Computed values

According to r2SCAN+rVV10, the reaction HfCp2Me2 → Hf(C5H5)Me2* + C5H5* (HfCp2Me2 = bis(cyclopentadienyl)dimethylhafnium) on clean Pt(111) surface (lateral cell area: 1.07 nm²) (remark: its electronic state is in doubt) has a Hf-C interatomic distance at the TS geometry (min. of 5 bonds broken in the reaction) of 2.57 angstrom, a longest hafnium–carbon distance in the transition state among the 5 such bonds broken in the reaction of 3.58 angstrom and a lower bound on the saddle-point imaginary frequency of 38 1/cm.